Calculated properties

formula  symmetry  functional  R at λ = 450 nm [%]  R at λ = 550 nm [%]  R at λ = 633 nm [%]  R at λ = 650 nm [%]
CaHfIr2Al  I-4m2  DFT (r2SCAN)  47  43  48  49
SrSnSi (strontium tin silicide)  C2/m  DFT (r2SCAN)  50  50  49  49
Na2CdPb  F-43m  DFT (r2SCAN)  66  71  57  55
Sc₄PTe₃  Cmmm  DFT (r2SCAN)  26  29  31  31
Sr₂AgSn intermetallic  P4/mmm  DFT (r2SCAN)  49  47  52  53
PdSbF₆  Fm3̄m  DFT (r2SCAN)  5  2  2  3
Ba2Bi2O5  P4/mmm  DFT (r2SCAN)  22  22  24  25
V2WMn  F-43m  DFT (r2SCAN)  58  64  63  62
CuHf₄S₈ (copper hafnium sulfide)  F4̄3m  DFT (r2SCAN)  31  37  28  27
Tc₂Lu Laves phase  -  DFT (r2SCAN)  60  63  67  68
Ti2CrGa  P4/mmm  DFT (r2SCAN)  58  53  51  51
W₃Cr₂ intermetallic  P4/mmm  DFT (r2SCAN)  58  57  56  56
RhPd5In6  Cmmm  DFT (r2SCAN)  41  36  45  51
Na₃PtSb₂ (sodium platinum antimonide)  Immm  r²SCAN+rVV10  39  37  33  33
HfZrZn2  P4/mmm  DFT (r2SCAN)  55  57  55  54
Sr₂AgTe₃ (strontium silver telluride)  Cmcm  r²SCAN+rVV10  20  13  9  8